Simulation summary

GePb3C3Sn (space group Cm) by r2SCAN+SOC → V/N 20.7 Å³/atom
MgCd2HgS4 (space group Pm), +2.4% uniaxial strain along [001] by PBEsol (remark: without LO-TO splitting) → maximum zone-center phonon frequency (no LO-TO splitting) 328 cm-1
BaPtSi3 (space group I4mm) by PBEsol → density of electronic states g(E) within roughly 0.2 eV on either side of the Fermi level 0.332 states/eV per atom, direction-averaged Drude plasma frequency 4.565 eV, in-plane Drude plasma frequency 4.911 eV, ω_p ∥ c 3.779 eV, ρ_0λ averaged over transport directions 16.48 10⁻¹⁶ Ω m², in-plane ρ_0 × λ (⊥ c) 14.67 10⁻¹⁶ Ω m²
Mg2CdZnS4 (space group Cm) by MACE-MPA-0 (machine-learned potential) → bulk modulus B_0 57 GPa